First-principles data

## Sn(HF2)F3 (space group C2/c)
r2SCAN+rVV10 results
electrons per atom (filled shells, Sn 5s): 0.5
band centre from the valence band top (filled shells, Sn 5s): -5.73 eV
electrons per atom (filled shells, Sn 5p): 0.7
band centre from the valence band top (filled shells, Sn 5p): -3.30 eV
electrons per atom (filled shells, H 1s): 0.3
band centre from the valence band top (filled shells, H 1s): -6.24 eV

## YZrNbN₃ (space group P2₁/m)
r²SCAN results
electrons per atom (filled shells, N 2p): 4.1
band centre from the Fermi level (filled shells, N 2p): -4.23 eV

## La₃AgAu₂ (space group P4/mmm)
r²SCAN results
electrons per atom (filled shells, Au 5d): 9.5
band centre from the Fermi level (filled shells, Au 5d): -4.87 eV

## LuNi₇O₁₂ (space group Im3̄)
r2SCAN+U results
electrons per atom (filled shells, O 2p): 5.0
band centre from the Fermi level (filled shells, O 2p): -3.72 eV